DFT results

NZr2 (I41/amd) was studied in rev-vdW-DF2, where its density of states within about 0.2 eV of the Fermi level equals 0.428 states/eV per atom.